{"formula": "monoclinic sodium chromium fluoride Na5Cr3F14", "sg": "#14", "xc": "r2SCAN+U", "elastic constant (C44) [GPa]": 30.4, "elastic constant (C55) [GPa]": 31.8, "elastic constant (C66) [GPa]": 21.6, "elastic constant (C15) [GPa]": -4.0, "elastic constant (C25) [GPa]": -3.0, "elastic constant (C35) [GPa]": -3.0}
{"formula": "rhombohedral Bi2AsS", "sg": "#166", "xc": "r2SCAN+rVV10", "remark": "elastically unstable", "elastic constant (C11) [GPa]": 90.6, "elastic constant (C12) [GPa]": 51.4, "elastic constant (C13) [GPa]": 62.5, "elastic constant (C33) [GPa]": 117, "elastic constant (C44) [GPa]": 28.9, "elastic constant (C14) [GPa]": 25.7}
{"formula": "monoclinic barium tantalum oxide BaTa2O6", "sg": "#12", "xc": "r2SCAN", "elastic constant (C11) [GPa]": 132, "elastic constant (C12) [GPa]": 70.8, "elastic constant (C13) [GPa]": 70.5, "elastic constant (C22) [GPa]": 240, "elastic constant (C23) [GPa]": 51.7, "elastic constant (C33) [GPa]": 146}
{"formula": "monoclinic barium strontium calcium telluride Ba3Sr2CaTe6", "sg": "#12", "xc": "r2SCAN+rVV10", "elastic constant (C11) [GPa]": 79.6, "elastic constant (C12) [GPa]": 11.9, "elastic constant (C13) [GPa]": 13.9, "elastic constant (C22) [GPa]": 60.8, "elastic constant (C23) [GPa]": 32.0, "elastic constant (C33) [GPa]": 59.4}
{"formula": "hexagonal intermetallic LaAg5", "sg": "#191", "xc": "r2SCAN", "elastic constant (C11) [GPa]": 119, "elastic constant (C12) [GPa]": 63.3, "elastic constant (C13) [GPa]": 64.2, "elastic constant (C33) [GPa]": 136, "elastic constant (C44) [GPa]": 23.4}
{"formula": "Sr3Mg2Ag4", "sg": "C2/m", "xc": "r2SCAN", "elastic constant (C46) [GPa]": 1.7}
{"formula": "YInWO6", "sg": "P42nm", "xc": "r2SCAN", "elastic constant (C11) [GPa]": 227, "elastic constant (C12) [GPa]": 163, "elastic constant (C13) [GPa]": 127, "elastic constant (C33) [GPa]": 381, "elastic constant (C44) [GPa]": 62.4, "elastic constant (C66) [GPa]": 159}
{"formula": "tetragonal CuSnOS", "sg": "#129", "xc": "r2SCAN+rVV10", "remark": "elastically unstable", "elastic constant (C11) [GPa]": 95.2, "elastic constant (C12) [GPa]": 81.0, "elastic constant (C13) [GPa]": 6.0, "elastic constant (C33) [GPa]": 26.0, "elastic constant (C44) [GPa]": -4.9, "elastic constant (C66) [GPa]": 46.3}
{"formula": "tetragonal intermetallic La8Sn5Bi", "sg": "#82", "xc": "r2SCAN", "elastic constant (C16) [GPa]": 0.1}
{"formula": "rhombohedral manganese titanium tin oxide Mn2TiSnO6", "sg": "#146", "xc": "r2SCAN+U", "elastic constant (C15) [GPa]": 5.5}
{"formula": "tetragonal intermetallic Fe5Co3", "sg": "#123", "xc": "r2SCAN", "elastic constant (C11) [GPa]": 304, "elastic constant (C12) [GPa]": 140, "elastic constant (C13) [GPa]": 150, "elastic constant (C33) [GPa]": 326, "elastic constant (C44) [GPa]": 144, "elastic constant (C66) [GPa]": 133}
{"formula": "tetragonal intermetallic ScHfIr2", "sg": "#123", "xc": "r2SCAN", "elastic constant (C11) [GPa]": 295, "elastic constant (C12) [GPa]": 108, "elastic constant (C13) [GPa]": 146, "elastic constant (C33) [GPa]": 281, "elastic constant (C44) [GPa]": 82.7, "elastic constant (C66) [GPa]": 72.5}
{"formula": "monoclinic Sc5CO5", "sg": "#12", "xc": "r2SCAN", "elastic constant (C44) [GPa]": 101, "elastic constant (C55) [GPa]": 112, "elastic constant (C66) [GPa]": 116, "elastic constant (C15) [GPa]": -5.0, "elastic constant (C25) [GPa]": 14.1, "elastic constant (C35) [GPa]": 10.3}
{"formula": "tetragonal vanadium palladium arsenide VPd5As", "sg": "#123", "xc": "r2SCAN", "elastic constant (C11) [GPa]": 232, "elastic constant (C12) [GPa]": 145, "elastic constant (C13) [GPa]": 130, "elastic constant (C33) [GPa]": 236, "elastic constant (C44) [GPa]": 69.3, "elastic constant (C66) [GPa]": 82.9}
{"formula": "orthorhombic VSbO4", "sg": "#52", "xc": "r2SCAN", "remark": "elastically unstable", "elastic constant (C11) [GPa]": 156, "elastic constant (C12) [GPa]": 41.6, "elastic constant (C13) [GPa]": 32.6, "elastic constant (C22) [GPa]": 197, "elastic constant (C23) [GPa]": 58.0, "elastic constant (C33) [GPa]": 124}
{"formula": "Ba6Ge2NF", "sg": "P21/c", "xc": "r2SCAN+rVV10", "elastic constant (C11) [GPa]": 60.3, "elastic constant (C12) [GPa]": 26.8, "elastic constant (C13) [GPa]": 24.3, "elastic constant (C22) [GPa]": 52.4, "elastic constant (C23) [GPa]": 19.4, "elastic constant (C33) [GPa]": 63.2}